Computed values

harmonic transition-state theory on r2SCAN+rVV10//rev-vdW-DF2 gives RhCl(CO)2* + Al* → Rh(CO)2* + AlCl* on Rh(211) (5.6 Al/nm² precoverage) (surface cell area 1.07 nm²) (remark: the same calculation in rev-vdW-DF2 missed its lab check on clean surfaces' barriers; a ligand is bound by another atom than usual; an adsorbed state may be short-lived; it may split as it lands; the slab's lower magnetic state isn't used; may be too fast, as any rise to the separated fragments isn't counted) a log10(kf/s⁻¹) at 200 °C, per site at unit coverages of 9.9, a log10(kf/s⁻¹) at 300 °C, per site at unit coverages of 10.4 and a log10(kf/s⁻¹) at 400 °C, per site at unit coverages of 10.8.

r2SCAN with half a core hole predicts that an O atom (neighbours Ga at 1.80 Å (which has 5 O), Zn at 2.03 Å (5 O), In at 2.11 Å (6 O)) in amorphous In-Ga-Zn oxide (In:Ga:Zn = 3:2:1) (defect-free, quenched sample 2, 1 eV broadening, energy scale calibrated to ZnO's measured peak) (remark: not checked against measurements; a learned potential made the glass) has an O K-edge absorption cross section at the 1st of 3 peaks of 1.32 Mb, a σ_abs at O K-edge peak 2 of 3 of 0.66 Mb and a photoabsorption cross-section σ at the 3rd of 3 O K-edge peaks of 0.78 Mb.